DFT results

Compound  Space group  Case  Functional  Remark  Result  experiment
TeO<sub>3</sub> (tellurium trioxide)  Pnma  (100) surface plane, 5.3 Å thick film  PBE  -  electron affinity 7.60 eV  -
N<sub>7</sub>Ti<sub>4</sub>Zr<sub>3</sub>  C2/m  neutral V<sub>N</sub> (site 4 of 4), 42-atom supercell, elemental reference states  PBEsol  -  formation energy 3.11 eV  -
C (carbon)  -  2D sheet  HSE06  doubtful  work function 4.29 eV  -
NbMo2  P-3m1  (10-10) surface, 15.5 Å film  WC  doubtful: it includes the strain energy of another functional's geometry  surface energy 3.16 J/m²  -
Ti4C3N  R-3m  (11-20) surface, 4.5 Å film  PET-OMAD-S (machine-learned potential)  -  surface energy 3.90 J/m²  -
(111)-oriented diamond cubic silicon surface  -  15.8-Å-thick slab passivated with hydrogen  revTPSS  -  calculated smallest direct gap 1.713 eV  bulk Si (Fd-3m): smallest direct gap 3.48 eV
(11-20)-oriented Al<sub>4</sub>GaP<sub>5</sub> surface  R3m  7.7 Å thick film  HSE03  -  calculated smallest direct gap 2.097 eV  -
AsFPSb<sub>2</sub>  C2/m  -  PET-MAD-S 1.6 (machine-learned potential)  -  volume 24.1 Å³ per atom  -
wurtzite gallium arsenide  -  -  r2SCAN+rVV10  -  calculated widest gap near the Fermi level 0.998 eV; calculated gap between filled and empty levels 0.998 eV  GaAs (phase not stated): band gap 1.43 eV (low-temperature grown)
Ga2AlPAs2  I-4m2  (100) surface, 5.9 Å film  HSE06@PBE  -  calculated band gap 0.85 eV  -
GeSi  P3m1  neutral Ge<sub>Si</sub> (next to 1 Ge and 3 Si), 24-atom cell, Ge-rich growth conditions  PET-OMat-S (machine-learned potential)  -  formation energy 0.02 eV  -
(100)-oriented Cd<sub>2</sub>S<sub>2</sub>SeZn surface  Imm2  6.1 Å thick film  HSE06  -  ionization potential 6.45 eV  -